Simulation summary

crystal, case, theory, remark, result
AlN(10-10) with one NH2 on each surface Al atom and one H on each surface N atom, "N atom (in CH6AlN2; bonded to 2 H and N; accepting an H bond from N) of the adsorbed product of the step N-AlMe2* + N2H4 → N-AlMe(NHNH2)* + CH4 (earlier: AlMe3 monomer binds at N-H and loses Me as CH4), coverage = 1.08/nm2", PBEsol ΔSCF on r2SCAN+rVV10 geometries, "its lab check passed, but had no case like this; the product may have lower forms", "E_B(N 1s) (adsorbate-free surface E_vac = 0, calibrated to one experimental line) 404.10 eV; N 1s CLS relative to the substrate component 3.16 eV"
clean Ni(111), "ordered monolayer of the carboxylic acid C12H24O2 (R-COOH → RCOO* + ½ H2, R = undecyl)", BEEF-vdW on rev-vdW-DF2 geometries, this kind of calculation missed its lab check, "most stable coverage by energy per molecule (among 3.85, 4.81 and 5.5) 3.85 molecules/nm²"